Calculated properties

Crystal  Symmetry  Method  Remark  ω_max(Γ) [cm-1]
Ni2CN  P4/mmm, no. 123  PET-OMat-S (machine-learned potential)  without LO-TO splitting  291